Simulation summary

[r2SCAN + harmonic transition-state theory] oxygen vacancy near the SiO₂/Si(001) interface, 0.0 Å into the Si from interface 1, total charge 0, reaction: Si-Si + H2 → Si-H + H-Si (remark: one path at one site in one model; the products have a lower arrangement; only H's modes are counted; no tunnelling; not checked against measurements): kinetic isotope effect on the reverse rate, hydrogen over deuterium (at 125 °C) = 3.4, kinetic isotope effect on the reverse rate, hydrogen over deuterium (at 400 °C) = 2.1
[r2SCAN+rVV10] HfO₂ in the monoclinic P21/c phase, -2% biaxial strain relative to the polar phase's (001) plane, lowest-energy orientation for this phase: effective coordination number of Hf = 6.7, mean bond length of Hf = 2.108 Å, effective coordination number of O = 3.4, mean bond length of O = 2.107 Å